Within DFT (PBEsol), a slab cut parallel to the (110) plane of V2Ga (about 11 Å thick, with Sn for the outermost Ga) is found to have a magnetic moment per atom of 0.16 μB per atom.

Within PBEsol+SOC, Cu2RuBr6 (R-3) is found to have a magnetic moment per atom of 0.22 μB per atom.

Within DFT (r2SCAN), a sheet of H2CoO2 (P-3m1) (2 layers) is found to have a magnetic moment per atom of 0.60 μB per atom.

KNdS2 (R-3m) was studied in PBEsol+SOC, where its magnetic moment per atom equals 0.74 μB per atom.

the Fe2PtNi (10-10) surface (R-3m) (4.5 Å film) was studied in hybrid DFT (HSE06), where its magnetic moment per atom equals 1.97 μB per atom.

The (100) surface of GdVO3 (Pnma) (8.4 Å film) was studied in DFT (PBEsol) (remark: not the ground state), where its magnetic moment per atom equals 1.80 μB per atom.

Within DFT (r2SCAN), the Nb2CrMn (110) surface (Fm-3m) (10.8 Å film) is found to have a magnetic moment per atom of 0.52 μB per atom.

Within optB88-vdW, the calcium iridate (0001) surface (R-3) (4.8 Å film) is found to have a magnetic moment per atom of 0.19 μB per atom.